{"compound": "wurtzite beryllium monoxide", "system": "interstitial Ag (Ag_i)", "method": "hybrid DFT (HSE06)", "remark": "this charge state isn't settled", "distance from the Ag atom to its nearest neighbour, O (charge -3) [Å]": 2.06, "distance from the Ag atom to its nearest neighbour, O (charge -4) [Å]": 2.05}
{"compound": "cubic lanthanum sesquioxide", "system": "Ag-on-La substitution (Ag_La), 24d Wyckoff site with 6 oxygen neighbors, average site–O distance 2.45 Å", "method": "DD-RSH-CAM", "remark": "this charge state isn't settled", "distance from the Ag atom to its nearest neighbour, O (charge -1) [Å]": 2.15, "displacement of the Ag atom from the lattice site (charge -1) [Å]": 0.63, "distance from the Ag atom to its nearest neighbour, O (charge -2) [Å]": 2.31, "displacement of the Ag atom from the lattice site (charge -2) [Å]": 0.71, "distance from the Ag atom to its nearest neighbour, O (charge -4) [Å]": 2.53, "displacement of the Ag atom from the lattice site (charge -4) [Å]": 1.26}
{"compound": "ferroelectric lithium metaniobate", "system": "Ag-on-Li substitution (Ag_Li)", "method": "DD-RSH-CAM", "distance from the Ag atom to its nearest neighbour, O (charge +1) [Å]": 2.12, "displacement of the Ag atom from the lattice site (charge +1) [Å]": 0.03, "distance from the Ag atom to its nearest neighbour, O (charge 0) [Å]": 2.21, "displacement of the Ag atom from the lattice site (charge 0) [Å]": 0.45}
{"compound": "MgAl2O4 spinel", "space_group": "Fd-3m", "system": "Ag on Mg's site", "method": "DD-RSH-CAM", "distance from the Ag atom to its nearest neighbour, O (charge +2) [Å]": 2.02, "displacement of the Ag atom from the lattice site (charge +2) [Å]": 0.00, "distance from the Ag atom to its nearest neighbour, O (charge +1) [Å]": 2.01, "displacement of the Ag atom from the lattice site (charge +1) [Å]": 0.09, "distance from the Ag atom to its nearest neighbour, O (charge 0) [Å]": 1.98, "displacement of the Ag atom from the lattice site (charge 0) [Å]": 0.06}